DFT results

Compound & Case & Theory & Remark & Transition level above valence band of 4H-SiC (-3/-4) [eV] \\
\hline
a Si vacancy near the interface of SiO2 on the polar faces of 4H-SiC (model 3) & 3.2 Å into the 4H-SiC from interface 1, the Si face, (0001), of 4H-SiC against SiO2, at a site bonded to 4 C & r2SCAN & one site in one model; one charge is only metastable; the same calculation in HSE06 missed its lab check & 2.94 \\